DFT results

According to r²SCAN, an H atom (neighbours Ga at 1.64 Å (which has 3 O), In at 2.00 Å (4 O); nearest O at 2.61 and 2.70 Å) at an O vacancy holding two H (charge +1; as two H on metals; the missing O was bonded to 2 In and 1 Ga; nearest metals Ga at 1.7 Å, In at 2.0 Å, In at 2.4 Å, Ga at 3.3 Å and Zn at 3.9 Å) in amorphous InGaZnO4 of low density (4.75 g/cm³) (remark: a learned potential made the glass; the structure isn't a minimum in HSE06; this form is never the stable one in HSE06) has a site-projected s spin magnetisation (PAW sphere) of 0.005 electrons.